Computed values

Compound  Symmetry  Case  Theory  Remark  Net spin moment of the cell [μB]  Largest spin moment on one atom [μB]
KNiRhCl₆  P312  neutral Cl vacancy (V_Cl), 27-atom simulation cell  r2SCAN meta-GGA  doubtful: the moment doesn't fit the electron count, so bands are partly filled on this k-mesh  5.882  1.566